Computed values

At the HSE06 level, the (100) surface of Ge3C (space group Imm2) (9.3 Å film) shows a calculated band-gap energy of 0.00 eV.

According to r²SCAN, a thin (110)-oriented layer of AlMoRu2 (about 8 Å thick) has a vacuum work function of 4.81 eV.

According to HSE06, a Sc substitutional on Ti (Sc_Ti) in BIr6Ti2 (space group Fm-3m, #225) (1 in 8) has a substitution energy E_sub of -0.67 eV.

According to r²SCAN, a Pb substitutional on Al (Pb_Al) (site 1 of 3) in Al8CoHf2 (space group Cmmm, #65) (1 in 24) has a substitution energy E_sub of 2.01 eV.